First-principles data

Formula; Symmetry; System; Method; Remark; Strain energy [meV/atom]; Average of the two in-plane principal stresses (tension taken as positive) [GPa]
ZrCuSn; P63mc; +1.5% biaxial strain in the (0001) plane; DFT-PBEsol; -; 5.687; 3.409
LaNiO2; P4/mmm; -0.8% biaxial strain in the (001) plane; hybrid DFT (HSE06); doubtful; 2.330; -3.533